Simulation summary

1. InScMn2O6 (space group P-3m1), -3.6% biaxial strain in the (0001) plane: PBEsol strain normal to the (0001) plane 3.433 %